Compound & Symmetry & System & Method & Remark & Electronic thermal conductivity by Wiedemann Franz at 300 K [W/(m K)] & Lattice thermal conductivity within one 100 nm grain (a) [W/(m K)] & Lattice thermal conductivity within one 100 nm grain (b) [W/(m K)] & Lattice thermal conductivity within one 100 nm grain (c) [W/(m K)] \\
\hline
In$_{3}$GeO$_{6}$ & Cmc2$_{1}$ & at T = 300 K & DFT-r2SCAN & metallic, and in good metals electrons carry most of the heat; the lattice part leaves out scattering by electrons, so may be too high & 23 & 2.3 & 2.0 & 3.1 \\